First-principles data

With optB88-vdW, we obtain for PdAu4Ag3 (No. 139) (under biaxial strain of +1.2% in the (001) plane) a calculated band gap of 0.00 eV.
Calculations on Cs6BiSbTe6 (No. 160) with TASK yield a calculated band gap of 1.89 eV.